When BaBS₃ [P1, triclinic] is calculated with r2SCAN+rVV10, the hole effective mass at 18° from the normal to the ab plane is 1.4 mₑ, the hole effective mass at 12° from [1−10] is 1.9 mₑ and the hole effective mass at 14° from [110] is 3.8 mₑ.